DFT results

wurtzite ZnO (P63mc), Cu on Zn's site next to N on O's site, charge +2, spin 1, about Cs symmetry, nucleus: Cu with 2 O at 1.85 Å and 1 N at 1.87 Å, part of the defect, 1.87 Å from the atom with the most spin by DFT-HSE06 (remark: transition-metal guests' couplings missed their lab check; much of the isotropic part may be the PAW potential's error; the orbital term is left out, and may be large) -> principal value of A(⁶³Cu) closest to zero -97.9 MHz, intermediate-magnitude principal value of the ⁶³Cu hyperfine tensor -173 MHz, largest-magnitude principal value of the ⁶³Cu hyperfine tensor -471 MHz, core spin-polarization contribution to A_iso(⁶³Cu) -77.7 MHz